Calculated properties

According to r²SCAN, an O atom (bonded to 1 Ga and 2 Zn; 3.27 Å from the defect) at an O vacancy holding one H (charge -1; as H on metal; the missing O was bonded to 1 In and 3 Zn; nearest metals Zn at 1.7 Å, In at 2.0 Å, Zn at 2.3 Å, Zn at 3.1 Å and Zn at 3.2 Å) in low-density a-InGaZnO4 model with ρ = 4.75 g·cm⁻³ (remark: such values missed their lab check; a learned potential made the glass; it may ionize in a larger cell; metals trap two of the electrons, and in HSE06 such forms are almost never as stable as charge +1) has a nuclear quadrupole coupling constant C_Q of ¹⁷O of 4.67 MHz and a quadrupolar asymmetry parameter η_Q of 0.73. At the HSE06 on r2SCAN geometries level, an O atom (bonded to 3 Ga; 2.48 Å from the defect) at interstitial H (charge -1; as H on metal; nearest metals Ga at 1.6 Å, Ga at 2.0 Å, Ga at 2.4 Å, In at 3.1 Å and Ga at 3.2 Å) in amorphous In-Ga oxide (In:Ga = 1:5) (remark: such values missed their lab check; a learned potential made the glass; usually not the lowest form at this charge; the sign means little, as η is near 1) shows a nuclear quadrupole coupling constant C_Q of ¹⁷O of 3.73 MHz. At the LAK on r2SCAN geometries level, an O atom (bonded to 2 Ga and 1 Zn at 1.87 to 2.04 Å) in a-InGaZnO (In:Ga:Zn = 1:3:2) (defect-free quenched configuration #2) (remark: such values missed their lab check; a learned potential made the glass) shows a nuclear quadrupole coupling constant C_Q of ¹⁷O of 5.13 MHz. At the r²SCAN level, an O atom (bonded to 2 In, 1 Ga and 1 Zn at 2.12 to 2.20 Å) in a-InGaZnO (In:Ga:Zn = 4:1:1) (defect-free quenched configuration #2) (remark: such values missed their lab check; a learned potential made the glass; the sign means little, as η is near 1) shows a nuclear quadrupole coupling constant C_Q of ¹⁷O of 1.67 MHz and a quadrupolar asymmetry parameter η_Q of 0.95. According to LAK on r2SCAN geometries, an O atom (bonded to 2 In and 1 Zn at 1.89 to 2.05 Å) in a-InGaZnO (In:Ga:Zn = 2:2:1) (defect-free quenched configuration #2) (remark: such values missed their lab check; a learned potential made the glass) has a nuclear quadrupole coupling constant C_Q of ¹⁷O of 4.43 MHz. At the HSE06 on r2SCAN geometries level, an O atom (bonded to 4 In; 3.99 Å from the defect) at an O vacancy (charge +2; the missing O was bonded to 3 In and 1 Zn; nearest metals Zn at 2.1 Å, In at 2.2 Å, In at 2.8 Å, In at 2.9 Å and Ga at 3.1 Å) in amorphous In-Ga-Zn oxide (In:Ga:Zn = 2:1:1) (remark: such values missed their lab check; a learned potential made the glass; includes a lasting rearrangement of the glass) shows a nuclear quadrupole coupling constant C_Q of ¹⁷O of -1.36 MHz. According to LAK on r2SCAN geometries, an O atom (bonded to 2 In and 1 Zn; 3.25 Å from the defect) at interstitial H (charge -1; as a hydroxyl; nearest metals Zn at 2.4 Å, Zn at 2.4 Å, Ga at 2.5 Å, Zn at 2.6 Å and Ga at 2.8 Å) in a-InGaZnO (In:Ga:Zn = 4:2:3) (remark: such values missed their lab check; a learned potential made the glass; it may ionize in a larger cell; metals trap two of the electrons, and in HSE06 such forms are almost never as stable as charge +1) has a nuclear quadrupole coupling constant C_Q of ¹⁷O of 3.64 MHz. According to r²SCAN, an O atom (bonded to 3 In and 1 Ga; 2.71 Å from the defect) at an O vacancy holding two H (charge +2; as one H on metal and a hydroxyl; the missing O was bonded to 1 In and 2 Ga; nearest metals Ga at 1.7 Å, Ga at 2.2 Å, In at 2.4 Å, In at 3.2 Å and Ga at 3.4 Å) in amorphous InGaO_x (In/Ga = 3/1) (remark: such values missed their lab check; a learned potential made the glass; includes a lasting rearrangement of the glass) has a nuclear quadrupole coupling constant C_Q of ¹⁷O of 2.07 MHz and a quadrupolar asymmetry parameter η_Q of 0.52. According to LAK on r2SCAN geometries, an O atom (bonded to 3 In at 2.05 to 2.07 Å) in amorphous-phase In2O3 (defect-free quenched configuration #3) (remark: such values missed their lab check; a learned potential made the glass) has a nuclear quadrupole coupling constant C_Q of ¹⁷O of 3.18 MHz. At the LAK on r2SCAN geometries level, an O atom (bonded to 1 In and 3 Zn; 3.12 Å from the defect) at interstitial H (charge -1; as H on metal; nearest metals Zn at 1.6 Å, In at 2.1 Å, Zn at 2.6 Å, Zn at 3.2 Å and Zn at 3.2 Å) in amorphous In-Zn oxide (In:Zn = 1:5) (remark: such values missed their lab check; a learned potential made the glass; usually not the lowest form at this charge) shows a nuclear quadrupole coupling constant C_Q of ¹⁷O of -1.40 MHz.